Relaxed structures from a DFT study of interstitial C at the Frank partial of interstitial type in C (Fd-3m)

They can include metastable forms and reference structures, such as a clean host or a free molecule. Learned potentials proposed many of the starting structures, and made any amorphous part.

The defect in the dipole's cell (C625, charge -2), relaxed in r2SCAN:
625
Lattice="13.1884 -13.3421 0.0001 13.2961 13.3421 0.0001 0 0 10.0687" pbc="T T T"
C 16.678 -8.159 -0.001
C 16.701 -6.635 0.017
C 12.287 -6.464 0.004
C 18.182 -6.26 0.035
C 13.758 -5.968 0.012
C 18.199 -4.701 0.042
C 9.313 -4.5 0.02
C 13.76 -4.432 0.03
C 19.675 -4.331 0.045
C 15.249 -3.969 0.038
C 10.786 -3.917 0.034
C 18.307 1.967 0.005
C 15.346 2.332 0.045
C 15.334 3.909 0.022
C 12.345 4.42 0.036
C 16.815 4.511 0
C 12.351 5.962 0.018
C 7.923 6.255 0.044
C 13.83 6.46 0.001
C 9.404 6.633 0.031
C 9.425 8.166 0.016
C 10.907 8.559 0
C 19.711 -2.755 0.061
C 15.258 -2.411 0.054
C 10.773 -2.349 0.062
C 16.746 -1.951 0.063
C 7.776 -1.942 0.076
C 12.274 -1.826 0.061
C 12.284 -0.257 0.082
C 16.675 -0.334 0.08
C 13.782 0.24 0.068
C 13.822 1.81 0.057
C 9.319 1.923 0.115
C 10.822 2.388 0.082
C 6.373 2.742 0.087
C 10.846 3.954 0.056
C 6.426 4.322 0.065
C 7.901 4.691 0.061
C 18.087 0.132 0.155
C 9.32 0.306 0.178
C 7.849 -0.162 0.287
C 5.33 -0.904 1.012
C 20.66 1.039 0.958
C 3.877 -0.725 1.082
C 3.869 0.711 1.104
C 20.619 2.531 1.13
C 12.991 -12.577 1.191
C 15.854 -10.588 1.214
C 11.593 -10.526 1.216
C 13.015 -10.01 1.221
C 8.664 -8.66 1.22
C 13.02 -8.497 1.24
C 10.107 -8.052 1.236
C 14.478 -8.02 1.248
C 7.146 -6.287 1.237
C 7.119 -4.739 1.24
C 4.119 -3.137 1.193
C 23.416 -2.735 1.242
C 5.548 -2.39 1.183
C 23.495 -1.227 1.223
C 22.109 -0.671 1.225
C 22.119 0.751 1.187
C 2.537 1.256 1.159
C 24.902 1.28 1.199
C 4.161 3.111 1.226
C 22.021 3.191 1.19
C 19.021 4.79 1.23
C 18.987 6.332 1.231
C 16.046 6.537 1.246
C 16.019 8.071 1.229
C 13.091 8.497 1.241
C 17.474 8.708 1.217
C 13.091 10.014 1.222
C 14.515 10.533 1.203
C 14.483 12.07 1.173
C 13.098 12.584 1.193
C 17.398 -8.731 1.257
C 18.91 -6.856 1.299
C 10.082 -6.526 1.254
C 14.488 -6.502 1.267
C 15.97 -6.072 1.277
C 11.543 -5.965 1.266
C 20.4 -4.939 1.296
C 21.887 -4.6 1.275
C 15.98 -4.532 1.293
C 11.531 -4.422 1.287
C 17.468 -4.112 1.302
C 8.566 -4.029 1.284
C 13.014 -3.911 1.294
C 21.926 -3.088 1.261
C 17.483 -2.536 1.318
C 8.531 -2.416 1.323
C 13.014 -2.357 1.312
C 18.999 -2.119 1.326
C 14.506 -1.878 1.317
C 10.026 -1.833 1.334
C 14.5 -0.295 1.328
C 15.971 0.174 1.347
C 11.563 1.844 1.338
C 16.098 1.801 1.319
C 13.079 2.336 1.317
C 17.639 2.431 1.267
C 13.089 3.892 1.296
C 17.574 4.044 1.256
C 8.622 4.094 1.329
C 14.59 4.409 1.28
C 10.112 4.511 1.312
C 5.699 4.933 1.301
C 14.575 5.96 1.261
C 10.131 6.064 1.291
C 11.617 6.495 1.275
C 7.195 6.851 1.3
C 11.628 8.02 1.258
C 18.66 -0.375 1.441
C 10.053 -0.235 1.395
C 11.543 0.269 1.357
C 7.087 2.096 1.416
C 8.585 2.501 1.366
C 7.119 0.436 1.66
C 19.636 0.614 1.861
C 5.732 -0.068 2.159
C 4.639 1.045 2.349
C 13.674 -12.067 2.443
C 3.354 -2.732 2.44
C 3.248 -1.245 2.372
C 1.858 -0.756 2.413
C 1.856 0.753 2.42
C 24.223 0.77 2.446
C 22.821 1.269 2.445
C 18.584 2.003 2.418
C 19.886 2.885 2.449
C 13.719 -10.529 2.473
C 15.16 -10.051 2.478
C 10.875 -10.027 2.476
C 15.196 -8.553 2.502
C 10.848 -8.523 2.494
C 16.677 -8.16 2.517
C 12.291 -7.99 2.503
C 7.889 -6.715 2.499
C 16.699 -6.636 2.535
C 12.282 -6.469 2.521
C 9.338 -6.058 2.517
C 13.75 -5.978 2.531
C 9.314 -4.499 2.539
C 13.749 -4.449 2.549
C 6.382 -4.313 2.488
C 6.321 -2.759 2.476
C 21.217 -2.511 2.543
C 24.22 -0.739 2.463
C 4.867 2.517 2.479
C 22.76 2.76 2.464
C 15.346 3.9 2.538
C 19.792 4.391 2.482
C 16.832 4.495 2.519
C 21.219 5.105 2.487
C 12.352 5.961 2.534
C 16.795 6.07 2.506
C 13.831 6.46 2.518
C 9.403 6.634 2.548
C 18.252 6.757 2.492
C 13.822 7.988 2.5
C 9.424 8.167 2.533
C 18.22 8.291 2.482
C 15.272 8.532 2.484
C 10.907 8.558 2.514
C 15.239 10.037 2.462
C 10.937 10.062 2.497
C 12.383 10.536 2.479
C 12.413 12.075 2.453
C 18.18 -6.261 2.553
C 18.195 -4.704 2.561
C 19.671 -4.334 2.558
C 15.227 -3.995 2.557
C 10.786 -3.918 2.553
C 19.708 -2.767 2.569
C 15.226 -2.461 2.573
C 10.773 -2.349 2.581
C 16.686 -2.018 2.587
C 7.777 -1.942 2.594
C 12.271 -1.829 2.581
C 21.388 -1.024 2.563
C 16.602 -0.469 2.634
C 12.279 -0.258 2.6
C 13.768 0.233 2.591
C 13.824 1.804 2.574
C 9.319 1.923 2.633
C 15.362 2.32 2.56
C 10.823 2.388 2.599
C 6.372 2.743 2.605
C 10.846 3.953 2.573
C 6.426 4.322 2.582
C 12.346 4.419 2.553
C 7.9 4.691 2.579
C 7.922 6.256 2.562
C 17.969 -0.165 2.701
C 9.322 0.306 2.696
C 7.849 -0.163 2.804
C 20.212 -0.05 2.974
C 5.33 -0.904 3.528
C 3.876 -0.724 3.597
C 3.868 0.711 3.619
C 13.001 -12.576 3.699
C 15.854 -10.587 3.73
C 11.599 -10.523 3.731
C 13.017 -10.008 3.737
C 8.665 -8.668 3.749
C 4.119 -3.137 3.709
C 5.548 -2.39 3.7
C 23.568 -1.243 3.74
C 18.95 -0.572 3.744
C 22.276 0.759 3.73
C 2.535 1.256 3.673
C 24.919 1.283 3.707
C 20.628 2.471 3.732
C 4.16 3.112 3.744
C 22.025 3.179 3.737
C 19.031 4.781 3.75
C 16.02 8.07 3.745
C 17.474 8.708 3.733
C 13.094 10.013 3.737
C 14.517 10.534 3.717
C 14.487 12.07 3.684
C 13.105 12.584 3.702
C 17.398 -8.73 3.774
C 13.022 -8.496 3.757
C 10.108 -8.055 3.758
C 14.478 -8.019 3.766
C 18.911 -6.854 3.818
C 10.082 -6.528 3.774
C 14.489 -6.503 3.786
C 7.148 -6.288 3.756
C 15.97 -6.072 3.798
C 11.543 -5.966 3.786
C 20.403 -4.932 3.816
C 7.12 -4.74 3.759
C 21.893 -4.603 3.797
C 15.979 -4.534 3.815
C 11.531 -4.423 3.806
C 17.466 -4.114 3.828
C 8.566 -4.029 3.802
C 13.013 -3.912 3.814
C 21.937 -3.096 3.785
C 23.437 -2.744 3.76
C 17.482 -2.55 3.846
C 8.531 -2.416 3.841
C 13.015 -2.36 3.835
C 18.997 -2.155 3.846
C 14.505 -1.88 3.839
C 22.242 -0.682 3.755
C 14.49 -0.298 3.848
C 20.863 0.99 3.824
C 16.129 1.76 3.793
C 13.083 2.334 3.831
C 17.72 2.318 3.751
C 13.092 3.891 3.811
C 17.606 4.021 3.764
C 8.622 4.094 3.846
C 14.594 4.406 3.792
C 10.112 4.511 3.828
C 5.7 4.935 3.819
C 14.577 5.958 3.776
C 10.131 6.063 3.808
C 18.991 6.328 3.752
C 11.617 6.494 3.791
C 16.048 6.535 3.76
C 7.195 6.855 3.82
C 11.63 8.019 3.773
C 13.092 8.497 3.756
C 10.027 -1.833 3.852
C 10.054 -0.235 3.915
C 15.976 0.146 3.874
C 11.546 0.269 3.877
C 11.565 1.843 3.855
C 7.087 2.096 3.933
C 8.584 2.501 3.883
C 7.118 0.436 4.178
C 5.731 -0.068 4.676
C 3.249 -1.245 4.888
C 1.859 -0.756 4.93
C 1.858 0.753 4.937
C 4.637 1.045 4.866
C 13.679 -12.066 4.961
C 13.722 -10.527 4.99
C 10.892 -10.019 4.999
C 15.162 -10.049 4.996
C 15.199 -8.551 5.02
C 10.857 -8.517 5.014
C 16.679 -8.157 5.035
C 12.297 -7.985 5.022
C 7.883 -6.723 5.018
C 12.288 -6.464 5.04
C 9.337 -6.062 5.037
C 13.757 -5.969 5.049
C 6.381 -4.314 5.005
C 6.32 -2.759 4.994
C 3.354 -2.731 4.956
C 21.231 -2.481 5.044
C 21.477 -0.981 5.023
C 24.27 -0.742 4.982
C 24.288 0.772 4.976
C 22.926 1.277 4.977
C 18.497 1.923 5.038
C 4.867 2.517 4.996
C 19.855 2.833 5.005
C 22.791 2.765 4.993
C 15.349 3.896 5.043
C 19.767 4.364 5.01
C 16.834 4.486 5.023
C 21.214 5.09 5.011
C 12.352 5.961 5.05
C 16.796 6.067 5.016
C 13.832 6.459 5.032
C 18.251 6.756 5.007
C 13.823 7.988 5.016
C 18.219 8.291 4.998
C 15.272 8.532 5
C 10.912 8.554 5.032
C 15.24 10.038 4.978
C 10.949 10.055 5.014
C 12.394 10.532 4.997
C 12.443 12.072 4.973
C 16.703 -6.632 5.054
C 18.185 -6.255 5.074
C 18.203 -4.694 5.082
C 9.313 -4.501 5.057
C 13.76 -4.436 5.068
C 19.68 -4.318 5.088
C 15.245 -3.973 5.077
C 10.786 -3.918 5.071
C 19.727 -2.734 5.094
C 15.263 -2.422 5.093
C 10.774 -2.349 5.1
C 7.776 -1.942 5.111
C 16.755 -1.923 5.101
C 12.274 -1.827 5.1
C 16.669 -0.386 5.1
C 12.286 -0.257 5.125
C 13.784 0.236 5.11
C 19.038 0.232 5.135
C 20.504 0.336 5.063
C 13.833 1.804 5.082
C 9.319 1.923 5.149
C 15.376 2.316 5.055
C 10.823 2.388 5.115
C 6.372 2.743 5.122
C 10.847 3.953 5.089
C 6.426 4.323 5.099
C 12.347 4.418 5.068
C 7.901 4.692 5.096
C 7.923 6.256 5.08
C 9.405 6.632 5.065
C 9.428 8.162 5.05
C 9.321 0.306 5.213
C 7.848 -0.163 5.322
C 5.329 -0.903 6.046
C 3.875 -0.724 6.116
C 3.868 0.711 6.138
C 13.016 -12.576 6.228
C 15.855 -10.587 6.248
C 4.118 -3.136 6.226
C 5.547 -2.389 6.217
C 23.601 -1.247 6.245
C 22.289 -0.68 6.242
C 22.342 0.769 6.243
C 20.939 1.014 6.24
C 2.535 1.256 6.193
C 24.944 1.284 6.239
C 17.473 8.709 6.249
C 14.52 10.533 6.237
C 14.494 12.069 6.207
C 13.117 12.583 6.227
C 11.611 -10.52 6.254
C 13.025 -10.005 6.257
C 8.667 -8.668 6.268
C 17.399 -8.729 6.292
C 13.027 -8.491 6.276
C 10.112 -8.052 6.277
C 14.484 -8.014 6.284
C 18.913 -6.853 6.335
C 10.084 -6.526 6.292
C 14.496 -6.494 6.303
C 7.143 -6.292 6.273
C 15.979 -6.061 6.315
C 11.547 -5.962 6.303
C 20.406 -4.929 6.334
C 7.117 -4.742 6.276
C 15.995 -4.512 6.33
C 11.535 -4.418 6.324
C 17.486 -4.086 6.341
C 8.565 -4.031 6.319
C 13.021 -3.903 6.331
C 21.944 -3.094 6.29
C 23.448 -2.746 6.273
C 16.062 0.193 6.334
C 16.11 1.796 6.311
C 13.083 2.336 6.343
C 17.635 2.373 6.29
C 20.633 2.472 6.264
C 4.161 3.112 6.261
C 22.033 3.185 6.261
C 13.091 3.892 6.325
C 17.575 4.022 6.282
C 14.591 4.406 6.304
C 10.113 4.51 6.345
C 19.014 4.776 6.267
C 5.701 4.935 6.337
C 14.576 5.959 6.29
C 10.132 6.062 6.325
C 18.982 6.326 6.268
C 11.619 6.493 6.308
C 16.046 6.535 6.274
C 7.197 6.855 6.337
C 11.632 8.017 6.291
C 16.019 8.07 6.26
C 13.094 8.496 6.274
C 8.709 8.74 6.307
C 13.098 10.012 6.256
C 17.518 -2.484 6.357
C 8.53 -2.416 6.358
C 13.025 -2.349 6.351
C 19.033 -2.078 6.404
C 14.529 -1.857 6.353
C 10.026 -1.833 6.369
C 14.529 -0.283 6.375
C 10.053 -0.235 6.432
C 11.545 0.27 6.393
C 11.565 1.844 6.369
C 8.585 2.5 6.4
C 8.622 4.094 6.363
C 7.087 2.095 6.45
C 19.096 -0.422 6.621
C 7.118 0.436 6.695
C 5.731 -0.068 7.193
C 20.447 0.11 7.292
C 3.249 -1.245 7.409
C 4.638 1.045 7.384
C 13.682 -12.066 7.487
C 13.725 -10.527 7.511
C 10.894 -10.019 7.518
C 15.164 -10.049 7.514
C 10.858 -8.517 7.531
C 15.2 -8.55 7.538
C 12.3 -7.983 7.539
C 7.878 -6.725 7.534
C 6.38 -4.313 7.521
C 6.319 -2.759 7.51
C 3.354 -2.731 7.475
C 21.243 -2.495 7.544
C 21.503 -1.016 7.47
C 1.86 -0.756 7.453
C 24.268 -0.743 7.505
C 1.86 0.753 7.461
C 24.287 0.771 7.505
C 22.923 1.275 7.498
C 4.867 2.516 7.513
C 19.82 2.814 7.51
C 22.792 2.763 7.512
C 19.744 4.358 7.52
C 16.814 4.501 7.542
C 21.207 5.086 7.525
C 16.788 6.074 7.532
C 18.245 6.761 7.522
C 13.823 7.988 7.534
C 18.216 8.294 7.514
C 15.272 8.532 7.518
C 10.913 8.555 7.55
C 15.24 10.037 7.497
C 10.948 10.056 7.533
C 12.394 10.532 7.517
C 12.442 12.071 7.498
C 16.681 -8.156 7.552
C 16.705 -6.629 7.57
C 12.291 -6.46 7.557
C 18.186 -6.253 7.588
C 9.336 -6.063 7.553
C 13.764 -5.962 7.565
C 18.206 -4.688 7.596
C 9.312 -4.501 7.573
C 13.768 -4.424 7.583
C 19.682 -4.316 7.604
C 15.262 -3.956 7.591
C 10.787 -3.917 7.587
C 19.731 -2.729 7.617
C 15.277 -2.393 7.607
C 10.774 -2.348 7.615
C 7.776 -1.942 7.628
C 16.786 -1.922 7.618
C 12.276 -1.824 7.615
C 12.285 -0.255 7.638
C 16.779 -0.313 7.64
C 13.782 0.241 7.619
C 13.823 1.81 7.599
C 18.348 1.94 7.577
C 15.345 2.331 7.576
C 10.824 2.388 7.632
C 6.372 2.742 7.639
C 15.333 3.906 7.563
C 10.847 3.954 7.606
C 6.426 4.322 7.616
C 12.346 4.419 7.586
C 7.901 4.691 7.613
C 12.352 5.961 7.568
C 7.924 6.255 7.596
C 13.831 6.459 7.55
C 9.405 6.632 7.582
C 9.429 8.164 7.566
C 18.267 0.181 7.725
C 9.321 0.306 7.73
C 9.319 1.923 7.666
C 7.848 -0.162 7.838
C 5.33 -0.904 8.563
C 3.876 -0.725 8.634
C 20.782 0.93 8.594
C 4.118 -3.137 8.744
C 5.547 -2.389 8.734
C 22.24 -0.688 8.741
C 3.869 0.711 8.657
C 22.241 0.75 8.707
C 2.537 1.256 8.712
C 20.58 2.436 8.73
C 14.487 12.069 8.73
C 13.004 -12.577 8.754
C 15.855 -10.587 8.766
C 11.606 -10.523 8.772
C 13.023 -10.007 8.775
C 8.655 -8.677 8.777
C 17.399 -8.73 8.808
C 13.026 -8.493 8.792
C 10.107 -8.057 8.79
C 14.482 -8.015 8.8
C 10.081 -6.528 8.807
C 14.495 -6.495 8.819
C 7.141 -6.289 8.788
C 15.977 -6.064 8.83
C 11.546 -5.963 8.818
C 20.405 -4.935 8.849
C 7.117 -4.74 8.791
C 21.894 -4.603 8.824
C 15.992 -4.516 8.845
C 11.535 -4.418 8.839
C 8.564 -4.03 8.835
C 13.022 -3.902 8.846
C 21.939 -3.096 8.806
C 23.438 -2.744 8.791
C 23.569 -1.243 8.763
C 24.924 1.281 8.765
C 16.073 1.822 8.844
C 17.582 2.428 8.82
C 4.161 3.111 8.778
C 22.013 3.167 8.76
C 13.088 3.893 8.846
C 17.554 4.047 8.803
C 14.586 4.41 8.827
C 19.003 4.791 8.776
C 14.574 5.961 8.81
C 10.132 6.064 8.843
C 18.977 6.334 8.78
C 11.618 6.494 8.827
C 16.044 6.538 8.794
C 11.63 8.019 8.81
C 16.018 8.071 8.779
C 13.092 8.497 8.793
C 17.472 8.709 8.767
C 13.094 10.013 8.776
C 14.517 10.533 8.756
C 13.105 12.583 8.752
C 18.912 -6.854 8.85
C 17.48 -4.098 8.856
C 17.506 -2.507 8.876
C 8.53 -2.416 8.874
C 13.023 -2.349 8.864
C 19.005 -2.095 8.925
C 14.526 -1.857 8.865
C 10.026 -1.833 8.885
C 14.521 -0.281 8.87
C 10.052 -0.235 8.948
C 16.008 0.217 8.871
C 11.544 0.27 8.909
C 11.564 1.844 8.888
C 13.08 2.338 8.865
C 8.585 2.501 8.917
C 8.623 4.094 8.88
C 10.112 4.511 8.863
C 5.7 4.934 8.853
C 7.196 6.853 8.852
C 7.087 2.096 8.967
C 18.935 -0.416 9.139
C 7.118 0.436 9.212
C 5.732 -0.068 9.71
C 20.323 0.116 9.709
C 3.248 -1.245 9.926
C 4.639 1.045 9.901
C 13.677 -12.067 10.004
C 13.721 -10.529 10.028
C 15.162 -10.05 10.031
C 10.882 -10.028 10.027
C 10.851 -8.522 10.045
C 7.879 -6.721 10.047
C 6.381 -4.313 10.039
C 6.32 -2.759 10.028
C 3.354 -2.732 9.993
C 21.412 -1.011 9.972
C 1.859 -0.756 9.97
C 24.217 -0.74 10.028
C 1.857 0.753 9.978
C 24.223 0.767 10.017
C 22.824 1.261 10.006
C 4.868 2.516 10.03
C 19.814 2.85 9.993
C 22.77 2.756 10.015
C 19.742 4.377 10.017
C 21.206 5.095 10.033
C 18.247 6.761 10.042
C 18.217 8.293 10.032
C 15.271 8.532 10.036
C 15.239 10.037 10.015
C 12.383 10.535 10.036
C 12.412 12.075 10.021
C 15.198 -8.552 10.054
C 12.295 -7.987 10.054
C 9.336 -6.061 10.067
C 21.215 -2.499 10.057
C 16.788 6.077 10.055
C 13.822 7.989 10.053
C 10.937 10.063 10.053
